Compound; Symmetry; Case; Functional; Threshold energy hν for an absorption coefficient of 1 per μm including the spin-orbit interaction [eV]
Bi2O12SbSc3; P2/c; gap: HSE06, wavelength: 589, thickness: 500; r2SCAN with spin-orbit coupling, by independent particles and with the shift to HSE06's gap, where absorption reaches 1 per μm; 3.07